Crystal & Space group & Functional & Remark & Result & observed \\
\hline
cotunnite-type ZrO$_2$ & Pnma & r2SCAN & - & mass density 6.74 g/cm3; decomposition energy ΔE$_d$ (compound minus competing phases) 89 meV/atom; E$_{coh}$ per atom 7.44 eV per atom & ZrO2 (monoclinic, P21/c): cohesive energy 7.63 eV per atom (atomization enthalpy at 298 K, thermochemical cycle); ZrO2 (phase not stated): density 6 g/cm³ (ceramic) \\
Y2(CO3)3 & Cm & HSE06 & without LO-TO splitting & maximum zone-center phonon frequency (no LO-TO splitting) 1603 1/cm & - \\
Zr3Fe8Cd & R3m & r2SCAN & - & mass density 7.83 g/cm3; decomposition energy ΔE$_d$ (compound minus competing phases) 39 meV/atom; E$_{coh}$ per atom 4.74 eV per atom; density of states at the Fermi level 0.77 per eV per atom & - \\
InGaTe$_2$ & R3m & r2SCAN & - & volume per atom 35 Å3/atom & - \\